Computed values

- thermal ALD of Ru on Ru(0001) from Ru(chd)(CO)3, then CH3CH(CH3)OH, doses: 10 Pa for 2 s then 100 Pa for 10 s, with 5 s purges, chd: 1,3-cyclohexadiene: a mean-field microkinetic model on RPBE//rev-vdW-DF2 (worse than guessing on published processes) (remark: this model missed its lab check; the model has no sink for the precursor's carbon, so any that stays limits growth; unlimited, CVD-like growth from an endless supply of gas) net growth per cycle (GPC) of Ru at 100 °C 0.80 atoms/nm², net growth per cycle (GPC) of Ru at 200 °C 150 atoms/nm², net growth per cycle (GPC) of Ru at 300 °C 2900 atoms/nm²